With r2SCAN, we obtain for Ni3Cu3Sn2 in Pmm2 (remark: doubtful: it includes the strain energy of another functional's geometry) an enthalpy of formation of -0.1 eV/atom.
With SevenNet-0 (machine-learned potential), we obtain for Cu6AlSn in Pmm2, No. 25 a bulk modulus B of 119 GPa.
Calculations on PbSc2NbO6 in R32, No. 155 with SevenNet-l3i5 (machine-learned potential) yield a mean atomic volume of 13 Å³ per atom.
Calculations on La2CoNi7Zn2 in P-6m2, No. 187 (+2% biaxial strain in the (0001) plane) with r2SCAN yield a net magnetization of 0.2 μB per atom.
Calculations on Hf3TiS8 in P-4m2 with HSEsol yield a calculated Eg^dir of 1.172 eV.
Calculations on FeSb (iron monoantimonide) in P6_3/mmc, No. 194 (spins alternating (10-10) planes) with r2SCAN yield a net magnetization of 0.0 μB per atom.
With WC, we obtain for Au7Cu3 in C2, No. 5 (+1.5% biaxial strain in the (100) plane) (remark: doubtful: the k-mesh, or the interpolation on it, may be too coarse) a near-Fermi-level density of states (DOS, window half-width ≈ 0.2 eV) of 0.343 states/eV per atom.
Calculations on CaCu5-type SrCu5 with r2SCAN yield a near-Fermi-level density of states (DOS, window half-width ≈ 0.2 eV) of 0.457 states/eV per atom.
Calculations on ordered PtSi0.25Ge0.75 in I4mm, No. 107 with MACE-MPA-0 (machine-learned potential) yield a C44 of 26.71 GPa, a Poisson's ratio νH in the Hill approximation of 0.379, a polycrystalline longitudinal elastic wave velocity vl of 3.989 km s⁻¹, a polycrystalline transverse sound velocity of 1.763 km s⁻¹ and a ΘD (elastic) of 236.3 K.
Calculations on ordered In0.5Ga0.375Al0.125N in Pm, No. 6 (+1.5% shear strain between [001] and [010]) with PET-OMat-S+D3(BJ) (machine-learned potential) yield an energy difference ΔE with respect to the unstrained lattice of 0.637 meV per atom and a shearing stress (τ) of 0.990 GPa.
With PBE, we obtain for TaPtS2Se2 in P-3m1, No. 164 (+0.5% biaxial strain in the (0001) plane) a near-Fermi-level density of states (DOS, window half-width ≈ 0.2 eV) of 0.342 states/eV per atom.
With PET-OMat-S (machine-learned potential), we obtain for WCo3Si8 in Cmmm, No. 65 a mean atomic volume of 14 Å³ per atom.